Simulation summary

wurtzite manganese selenide by r2SCAN+rVV10 -> formation energy -0.90 eV/atom [expt.: MnSe (Fm-3m): formation enthalpy -154.9 kJ/mol]
Ca7BeMn8Te8O48 (P3) by r2SCAN+U -> formation energy -1.99 eV/atom
monoclinic Ca3Nb4O12F2 (C2/c, No. 15) by DFT-r2SCAN -> formation energy -3.28 eV/atom
FeNiPt (Cmcm) by DFT-r2SCAN -> formation energy -0.23 eV/atom
NaGa2Hf2N5 (P3m1) by DFT-r2SCAN -> formation energy -1.23 eV/atom
rhombohedral BeB2O4 (R-3, No. 148) by DFT-r2SCAN -> formation energy -2.71 eV/atom
orthorhombic Hf2ZnGaGe2 (Immm, No. 71) by DFT-r2SCAN -> formation energy -0.40 eV/atom
hexagonal Ni2AlSi (P6_3/mmc, No. 194) by DFT-r2SCAN -> formation energy -0.58 eV/atom
orthorhombic Mn3Ga2Al (Cmmm, No. 65) by DFT-r2SCAN -> formation energy -0.27 eV/atom
hexagonal Hf2Pd7Pt6 (P6_3/mcm, No. 193) by DFT-r2SCAN -> formation energy -0.55 eV/atom
monoclinic Pt4CuAl (P2_1/m, No. 11) by DFT-r2SCAN -> formation energy -0.52 eV/atom
tetragonal Ag2MnGaSe4 (I-4, No. 82) by r2SCAN+rVV10 -> formation energy -0.47 eV/atom
hexagonal YBe2 (P6/mmm, No. 191) by r2SCAN+rVV10 -> formation energy 0.04 eV/atom
triclinic GeSeS (P-1, No. 2) by r2SCAN+D4 -> formation energy -0.34 eV/atom
Ba4Pd2ZrO8 (Immm) by DFT-HSE06 -> formation energy -2.39 eV/atom
rhombohedral Sb9Te (R-3m, No. 166) by r2SCAN+D4 -> formation energy 0.00 eV/atom
trigonal Sr14Mg27Sb28 (P3, No. 143) by DFT-r2SCAN -> formation energy -0.91 eV/atom
hexagonal HfNiAs (P6_3/mmc, No. 194) by DFT-r2SCAN -> formation energy -0.75 eV/atom
orthorhombic PdPtSi2 (Pmn2_1, No. 31) by DFT-r2SCAN -> formation energy -0.61 eV/atom
orthorhombic Ag2SiSe3 (Imm2, No. 44) by DFT-r2SCAN -> formation energy -0.29 eV/atom
hexagonal HfTi2C2Bi (P6_3/mmc, No. 194) by DFT-r2SCAN -> formation energy -0.78 eV/atom
Ac3FeAl2O9 (P-3m1) by DFT-HSE06 -> formation energy -3.17 eV/atom
tetragonal BaIrSi (P4/nmm, No. 129) by vdW-DF-cx -> formation energy -0.73 eV/atom
tetragonal YFe2Ga2B (P4/mmm, No. 123) by DFT-r2SCAN -> formation energy -0.39 eV/atom
monoclinic Mg2Sb3I (C2/c, No. 15) by r2SCAN+rVV10 -> formation energy -0.45 eV/atom
hexagonal CaMg2Te3 (P6_3/mmc, No. 194) by r2SCAN+rVV10 -> formation energy -1.29 eV/atom
trigonal Sc6HfZr2N6 (P-31m, No. 162) by r2SCAN+rVV10 -> formation energy -1.75 eV/atom
rhombohedral Be7O6S (R3, No. 146) by r2SCAN+rVV10 -> formation energy -2.60 eV/atom
monoclinic RbSc2Ti3N6 (P2_1/m, No. 11) by DFT-r2SCAN -> formation energy -1.71 eV/atom
(CO2)2(SO3) (P21) by r2SCAN+rVV10 -> formation energy -1.27 eV/atom
PtGe2Te2I4 (P-3m1) by rev-vdW-DF2 -> formation energy -0.32 eV/atom
LaBi8Fe7(BO3)16 (P-1) by r2SCAN+U -> formation energy -2.20 eV/atom